Crystal; Case; Theory; Remark; Log10 of the rate constant of the reaction from the adsorbed state in s⁻¹ (250 °C)
amorphous HfO₂ with 6.7 OH per 100 Å² of surface; "reaction [C6H4N3]* + Hf(NMe2)4 → NMe2* + [C6H4N3]Hf(NMe2)3* (Hf(NMe2)4 = tetrakis(dimethylamido)hafnium) at a full inhibitor layer of benzotriazole (bound by benzotriazole + OH* → C6H4N3* + H2O; 4.2 per nm²), less one molecule per cell,, 1.19 nm² supercell, gas pressure 10 Pa"; transition-state theory on ωB97M-V//r2SCAN+rVV10; "not checked against measurements; from a constrained structure, not a true saddle; one patch of a glass that a learned potential made; the top is only an upper limit; the top may be a constrained point on the way into the layer; the top of the way in, as none of the reaction's own was located; with estimated vibrations"; 0.0
hydroxylated hexagonal La₂O₃(0001) (10.0 OH/nm²); "reaction [C6H6N]* + HfCl4 → Cl* + [C6H6N]HfCl3 at a full inhibitor layer of aniline (bound by aniline + OH* → C6H6N* + H2O; 3.3 per nm²), less one molecule per cell,, 1.20 nm² supercell, gas pressure 10 Pa"; transition-state theory on ωB97M-V//r2SCAN+rVV10; "not checked against measurements; from a constrained structure, not a true saddle; the constraint may raise the top; the products lie above the transition state; the slab has a lower form; the surface has many forms, and lower ones may exist; with estimated vibrations"; 8.0
bare (111) face of copper; "reaction Hf(NMe2)4 → Hf(NMe2)3* + NMe2* (Hf(NMe2)4 = tetrakis(dimethylamido)hafnium) at a full inhibitor layer of 1,3-diisopropylimidazol-2-ylidene (bound by IiPr → IiPr*; 1.3 per nm²), 1.48 nm² supercell, gas pressure 10 Pa"; transition-state theory on optB88-vdW//r2SCAN+rVV10; "not checked against measurements; an unconfirmed saddle; the inhibitors move aside, over an unknown barrier; with estimated vibrations"; -18.0
amorphous Al₂O₃ with 7.2 OH per 100 Å² of surface; "reaction O-H* + HfCl4 → O-HfCl3* + HCl at a full inhibitor layer of butylphosphonic acid (bound by BuPO3H2 + OH* → PC4H10O3* + H2O; 5.4 per nm²), less one molecule per cell,, 1.11 nm² supercell, gas pressure 10 Pa"; transition-state theory on rev-vdW-DF2//r2SCAN+rVV10; "not checked against measurements; from a constrained structure, not a true saddle; one patch of a glass that a learned potential made; the products lie above the transition state; the reference layer relaxed to a lower form; the slab has a lower form; the top may be a constrained point on the way into the layer; with estimated vibrations"; 5.3
α-cristobalite SiO₂(101) surface with 4.9 Si-H groups per nm²; reaction Si-H* + Ru(PhEt)(Et-chd) → Si-Ru(Et-chd)(PhEt·H)* (Ru(PhEt)(Et-chd) = (1-ethyl-1,4-cyclohexadiene)(ethylbenzene)ruthenium), 1.63 nm² supercell, gas pressure 10 Pa; transition-state theory on HSE06-D3(BJ)//r2SCAN+rVV10; "r2SCAN+rVV10 missed its lab check on sticking probabilities; a lower path may exist; with estimated vibrations"; -0.8
bare CoSi₂(111) with the surface stacking sequence Si/Co/Si; "reaction Hf(NMe2)4 → Hf(NMe2)3* + NMe2* (Hf(NMe2)4 = tetrakis(dimethylamido)hafnium) at a full inhibitor layer of butanethiol (bound by BuSH → C4H9S* + H*; 3.6 per nm²), 1.10 nm² supercell, gas pressure 10 Pa"; transition-state theory on optB88-vdW//r2SCAN+rVV10; "not checked against measurements; a surface atom is drawn up, over an unknown barrier; from a constrained structure, not a true saddle; with estimated vibrations"; -44.2
a-MoO₃ with 4.1 OH/nm² (Mo native oxide model); "reaction C4H12NOSi* + H2 → C4H13NOSi + H* at a full inhibitor layer of bis(dimethylamino)dimethylsilane (bound by SiMe2(NMe2)2 + H* → SiC4H12N* + C2H7N; 2.0 per nm²), 1.46 nm² supercell, gas pressure 10 Pa"; transition-state theory on HSE06-D3(BJ)//r2SCAN+rVV10; "r2SCAN+rVV10 missed its lab check on layers' densities and losses; one patch of a glass that a learned potential made; with estimated vibrations"; -7.3
bare (110) face of tungsten; "reaction [C8H20NSi]* + HfCl4 → Cl* + [C8H20NSi]HfCl3* at a full inhibitor layer of butyl(dimethylamino)dimethylsilane (bound by SiMe2(nBu)(NMe2) → SiC8H20N* + ½ H2; 2.0 per nm²), 1.48 nm² supercell, gas pressure 10 Pa"; transition-state theory on rev-vdW-DF2//r2SCAN+rVV10; "not checked against measurements; from a constrained structure, not a true saddle; with estimated vibrations"; 0.6
wz-CoO(0001) with 5.7 bridging OH nm⁻², as a model of the native oxide on cobalt; "reaction O-[C6H11]* + HfCl4 → O-HfCl3* + [C6H11]Cl* at a full inhibitor layer of 3-hexyne (bound by hexyne + H* → C6H11*; 2.8 per nm²), less one molecule per cell,, 1.40 nm² supercell, gas pressure 10 Pa"; transition-state theory on optB88-vdW//r2SCAN+rVV10; "not checked against measurements; an unconfirmed saddle; this method nearly closes the oxide's gap; with estimated vibrations"; -14.3
bare TiN(100) surface; "reaction Mo(cht)(CO)3 → C10H7MoO3* + H* (by C-H scission, on the surface's metal atoms; Mo(cht)(CO)3 = tricarbonyl(cycloheptatriene)molybdenum) at a full inhibitor layer of trimethoxy(propyl)silane (bound by Si(nPr)(OMe)3 → SiC5H13O2* + CH3O*; 1.7 per nm²), less one molecule per cell,, 1.78 nm² supercell, gas pressure 10 Pa"; transition-state theory on optB88-vdW//r2SCAN+rVV10; "not checked against measurements; from a constrained structure, not a true saddle; with estimated vibrations"; -3.5
amorphous Si₂N₂O with surface coverages of 1.7 nm⁻² for NH₂, 3.4 nm⁻² for OH and 3.4 nm⁻² for NH; reaction Mo(PhEt)2 → Mo(PhEt)* + PhEt (Mo(PhEt)2 = bis(ethylbenzene)molybdenum), 1.18 nm² supercell, gas pressure 10 Pa; transition-state theory on optB88-vdW//r2SCAN+rVV10; "r2SCAN+rVV10 missed its lab check on sticking probabilities; a lower path may exist; a spin crossing wasn't calculated; a structure isn't fully relaxed; crowded by its periodic images; its edge-sharing tetrahedra may be unusually reactive; one patch of a glass that a learned potential made; the products lie above the transition state; the saddle may be that of another motion; the slab has a lower form; with estimated vibrations"; -14.3
bare (0001) face of cobalt; "reaction Hf(NMe2)4 → C8H23HfN4* + H* (by C-H scission; Hf(NMe2)4 = tetrakis(dimethylamido)hafnium) at a full inhibitor layer of butylphosphonic acid (bound by BuPO3H2 → PC4H10O3* + ½ H2; 5.4 per nm²), 1.47 nm² supercell, gas pressure 10 Pa"; transition-state theory on rev-vdW-DF2//r2SCAN+rVV10; "not checked against measurements; a surface atom is drawn up, over an unknown barrier; from a constrained structure, not a true saddle; with estimated vibrations"; -57.0